| Crystal | Space group | Functional | net spin moment [μ_B/atom] |
|---|---|---|---|
| MoO<sub>5</sub>V | P4/n | r2SCAN+rVV10 | 0.00 |